| Compound | Space group | Case | Theory | Remark | Configuration coordinate displacement ΔQ for the +2/+1 transition [amu^½ Å] | Largest shift in atomic position between the relaxed +2 and +1 charge states [angstrom] |
|---|---|---|---|---|---|---|
| monoclinic HfO2 | P21/c | C on O's site, on the O site with 3 Hf neighbours at a mean 2.08 Å, net spin 0 μB at charge +2 and 1 μB at charge +1, in a metastable form at charge +2 | DD-r²SCAN | one charge is never the lowest (negative U); the spin is unsure; a lower electronic state was found | 2.61 | 0.18 |